First-principles data

vdW-DF-cx run on TlCaI₃ [P2₁/m] finished: theoretical min. direct gap = 3.288 eV
PBEsol run on Ag₅Pt₃ [R3̄m], neutral H interstitial, supercell of 32 atoms, under platinum-rich conditions (remark: doubtful) finished: defect formation energy = -0.2 eV